Calculated properties

crystal	symmetry	theory	B_0 [GPa]
tetragonal LiLa₂AgO₂Se₂	P-4m2	MACE-MPA-0 (machine-learned potential)	70